According to LAK on r2SCAN geometries, diamond (Fd-3m) with 3.12% of the C atoms replaced by Te (5.5×10²¹ cm⁻³) (periodic impurity array (q = 0), undoped r2SCAN latt. params., site sym. 3m, w/o SOC) (remark: not checked against measurements; another form is close in energy, and other methods may prefer it; its carriers are neither clearly free nor bound) has a centroid of the Te p resonance in the conduction band relative to E_VBM of 5.41 eV, a bottom of the Te p level in the conduction band (above the valence band edge) of 5.16 eV, a maximum energy of the Te p level in the conduction band, relative to the valence band maximum of 5.86 eV, a Te p level filling (conduction band) of 0.0 % and a share on Te of the Te p level in the conduction band of 33 %.
According to HSE06 on r2SCAN geometries, Te-substituted InGaZnO4 (R3m, 11.1% of the In sublattice, 1.4×10²¹ cm⁻³) (host crystal with unmixed Ga and Zn layers at its undoped r2SCAN lattice constants, regularly spaced neutral dopants on sites with mirror symmetry only, without spin-orbit effects) (remark: not checked against measurements; another form is close in energy, and other methods may prefer it) has a centroid of the Te p resonance in the conduction band relative to E_VBM of 6.57 eV, a bottom of the Te p level in the conduction band (above the valence band edge) of 6.50 eV, a maximum energy of the Te p level in the conduction band, relative to the valence band maximum of 6.68 eV, a Te p level filling (conduction band) of 0.0 % and a share on Te of the Te p level in the conduction band of 37 %.